Computed values

Q: What does PET-OMat-S (machine-learned potential) give for RuPtNi2 (P4/mmm, tetragonal)?
A: The lowest optical phonon at the zone centre (negative if imaginary) is 94.19 cm⁻¹.

Task: estimate the r2SCAN+SOC result for the (11-20) facet of HgInPSe (R3m, rhombohedral) (6.3 Å thick) (remark: doubtful: it includes the strain energy of another functional's geometry).
Answer: surface energy 0.5 J/m2